First-principles data

| compound | symmetry | theory | bulk modulus B0 [GPa] |
|---|---|---|---|
| gadolinium gold oxide (Gd2Au4O9) | P4_2/mnm | DFT-r2SCAN | 92 |
| lanthanum telluride (La7Te8) | P4_332 | r2SCAN+rVV10 | 51 |
| Ca-La-Ir compound Ca3LaIr | P4/mmm | DFT-PBEsol | 32 |
| Ni11GaGe4Si2O24 | P-3m1 | DFT-r2SCAN | 209 |
| tantalum tungsten carbide (TaW3C4) | P-6m2 | DFT-r2SCAN | 376 |
| rubidium vanadium molybdenum oxide (RbV3Mo2O14) | Cm | DFT-r2SCAN | 39 |
| lithium manganese fluoride (LiMnF3) | Cc | r2SCAN+U | 60 |
| platinum vanadium oxide (PtVO4) | Pc | r2SCAN+U | 240 |
| thallium copper oxide (TlCuO) | C2/c | r2SCAN+U | 16 |
| Li3SnSb3Te6Se | R3 | DFT-r2SCAN | 24 |
| MgGe3Te4 | R3m | r2SCAN+rVV10 | 42 |
| Li4Al2Ti5Nb4O25 | P1 | DFT-r2SCAN | 165 |